First-principles data

formula	symmetry	system	measured	theory	remark	result
tetragonal Cd3ZnSe4	I-42m, no. 121	-	-	optPBE-vdW	-	lowest optical phonon frequency at Γ (imaginary shown as negative) 39.67 1/cm
ferroelectric LiTaO3	-	uniaxial strain ε = +1.5% along [0001]	unstrained LiTaO3 (R3c): smallest direct gap 4.9 eV (298 K)	r2SCAN	-	theoretical minimum vertical band gap 4.339 eV
orthorhombic Rh3NiGa2	Cmmm, no. 65	-	-	HISS	-	theoretical E_g 0.00 eV
tetragonal Mo3Al2	P4/mbm, no. 127	-	-	PBEsol	-	N(E) within ~0.2 eV of E_F 0.839 states/eV per atom
trigonal GaSnO3	P-31m, no. 162	-	-	PBEsol	-	c13 67.15 GPa; c33 131.8 GPa; c44 28.34 GPa; Hill-averaged Poisson ratio 0.323; v_L (polycrystal) 5.618 km/s; polycrystalline shear wave velocity 2.874 km/s
Cd3Hg2Se3Te2	Cm	-	-	HSE06	-	theoretical E_g 0.50 eV
tetragonal Cd4SSe2Te	P-4m2, no. 115	-	-	LDA	-	formation energy per atom -0.50 eV/atom
orthorhombic HfZrSn2O8	Immm, no. 71	-	-	HSE06	doubtful: it includes the strain energy of another functional's geometry	HfSnO4–ZrSnO4 mixing energy (Cmmm endmembers as reference) 0.100 meV per atom